DFT results

DFT-r2SCAN gives MnCr2Se4 (C2/m) a maximum local magnetic moment of 4.30 μB, a magnetic polarization J of 0.00 T and an energy of the lowest non-ferromagnetic order relative to the ferromagnetic state of -8 meV per magnetic atom.
DFT-r2SCAN gives Zr3MnOs2 (P-3m1) a maximum local magnetic moment of 3.84 μB, a magnetic polarization J of 0.00 T, a magnitude of the spin polarization at the Fermi level of 0.00 % and an energy of the lowest non-ferromagnetic order relative to the ferromagnetic state of -6 meV per magnetic atom.
DFT-HSE06 gives m-Nb12O29 (remark: the magnetic order is undecided) a maximum local magnetic moment of 0.15 μB and a magnetic polarization J of 0.03 T.
DFT-r2SCAN gives MnCoGa (P4/mmm) a maximum local magnetic moment of 3.46 μB, a magnetic polarization J of 0.35 T, a magnitude of the spin polarization at the Fermi level of 42 % and an energy of the lowest non-ferromagnetic order relative to the ferromagnetic state of -32 meV per magnetic atom.